Task: estimate the LDA result for an isolated sheet of WCSe (Pmn21) (2 layers).
Answer: DOS near EF (about ±0.2 eV) 0.347 states/eV per atom

Q: What does r²SCAN give for a (110) film of RuTi (about 9 Å thick, with Nb for the outermost Ti)?
A: The DOS near EF (about ±0.2 eV) is 0.552 states/eV per atom.

Task: estimate the WC result for Co2FeAl (Fm-3m) (remark: doubtful).
Answer: DOS near EF (about ±0.2 eV) 0.258 states/eV per atom and spin polarization around the Fermi energy 65.71 %

Task: estimate the revPBE+D3(BJ) result for MgAg3(100) surface (I4/mmm) (8.1 Å film).
Answer: DOS near EF (about ±0.2 eV) 0.315 states/eV per atom